We ran r²SCAN on monoclinic Li4RhZrO6 [C2, #5] and found that its electron mass (at 8° from [101]) is 7.5 m_e, its electron mass (along b) is 10 m_e and its electron mass (at 8° from [10−1]) is 15 m_e.
We ran r²SCAN on orthorhombic ZrSnO4 [Cmmm, #65] and found that its elastic constant (C11) is 413 GPa, its elastic constant (C12) is 14.7 GPa, its elastic constant (C13) is 168 GPa, its elastic constant (C22) is 435 GPa, its elastic constant (C23) is 126 GPa and its elastic constant (C33) is 447 GPa.
When tetragonal Sc2MnFe5B2 [P4/mbm, #127] is calculated with r²SCAN, the electrons per atom (filled shells, Sc 3d) is 2.0, the band centre from the Fermi level (filled shells, Sc 3d) is -2.28 eV, the electrons per atom (filled shells, Mn 3d) is 5.8, the band centre from the Fermi level (filled shells, Mn 3d) is -1.91 eV, the electrons per atom (filled shells, Fe 3d) is 6.8 and the band centre from the Fermi level (filled shells, Fe 3d) is -2.51 eV.
When hexagonal Ti4InGeN2 [P-6m2, #187] is calculated with r²SCAN, the volume is 13.5 Å³/atom.